{"formula": "3C-carborundum", "case": "substitutional sodium impurity at the silicon site, neutral charge state, spin moment 3 μ_B, defect density 1×10²⁰ cm⁻³", "xc": "r²SCAN + T-matrix and Boltzmann transport", "remark": "this method missed its lab check; leaves out scattering by the defect's spin or reorientation; may not be converged in the phonon mesh; the change in the bonds probably reaches beyond the atoms calculated", "decrease in the lattice contribution to the thermal conductivity at 300 K [%]": 56, "defect contribution to the thermal resistivity at 300 K [m K/kW]": 2.5}